DFT results

Compound & System & Method & Remark & Result \\
\hline
gas-phase reaction Mg(acac)2(C2H4) → Mg(acac)2 + C2H4 & acac: acetylacetonato & ωB97M(2)//PBE0-D3(BJ) & not checked against measurements; a ligand is only loosely held & bond dissociation enthalpy at 298 K 12.0 kJ/mol \\
the gas-phase reaction SeMe(NMe2) → SeMe + NMe2 & - & ωB97M(2)//PBE0-D3(BJ) & not checked against measurements & bond dissociation enthalpy at 298 K 210.4 kJ/mol \\
gas-phase reaction WF5(OMe) → WF5 + OMe & - & r2SCAN-D4//PBE0-D3(BJ) & not checked against measurements & bond dissociation enthalpy at 298 K 392.4 kJ/mol \\
the gas-phase reaction Pb(NMe2) → Pb + NMe2 & - & ωB97M-V//PBE0-D3(BJ) & not checked against measurements; spin-orbit coupling is treated only roughly & bond dissociation enthalpy at 298 K 134.9 kJ/mol; Gibbs energy of reaction at 298 K and 1 bar 99 kJ/mol; Gibbs energy of reaction at 500 K and 1 bar 75 kJ/mol; Gibbs energy of reaction at 700 K and 1 bar 51 kJ/mol \\
gas-phase reaction Ag(NMe2) → Ag + NMe2 & - & ωB97M(2)//PBE0-D3(BJ) & not checked against measurements & bond dissociation enthalpy at 298 K 119.4 kJ/mol \\
gas-phase reaction SiMe3Et → SiMe3 + Et & - & r2SCAN-D4//PBE0-D3(BJ) & - & bond dissociation enthalpy at 298 K 334.2 kJ/mol \\
the gas-phase reaction TiCl4(NMe3) → TiCl4 + NMe3 & - & ωB97M(2)//PBE0-D3(BJ) & not checked against measurements & bond dissociation enthalpy at 298 K 73.8 kJ/mol \\
gas-phase reaction AlCl2(hmds) → AlCl2 + hmds & hmds: bis(trimethylsilyl)amido & r2SCAN-D4//PBE0-D3(BJ) & not checked against measurements & bond dissociation enthalpy at 298 K 442.1 kJ/mol \\
the gas-phase reaction Co(MeCp)(cod) → Co(MeCp) + cod & cod: 1,5-cyclooctadiene & r2SCAN-D4//PBE0-D3(BJ) & not checked against measurements & bond dissociation enthalpy at 298 K 336.2 kJ/mol \\
gas-phase reaction SiH2(OMe2) → SiH2 + Me2O & - & CCSD(T)//PBE0-D3(BJ) & not checked against measurements & bond dissociation enthalpy at 298 K 82.0 kJ/mol \\
gas-phase reaction InH2Me → InHMe + H & - & ωB97M(2)//PBE0-D3(BJ) & not checked against measurements & bond dissociation enthalpy at 298 K 300.0 kJ/mol \\
gas-phase reaction Cr(acnac)3 → Cr(acnac)2 + acnac & acnac: 4-methylamino-3-penten-2-onato & ωB97M-V//PBE0-D3(BJ) & not checked against measurements & bond dissociation enthalpy at 298 K 309.1 kJ/mol; Gibbs energy of reaction at 298 K and 1 bar 237 kJ/mol; Gibbs energy of reaction at 500 K and 1 bar 188 kJ/mol; Gibbs energy of reaction at 700 K and 1 bar 140 kJ/mol \\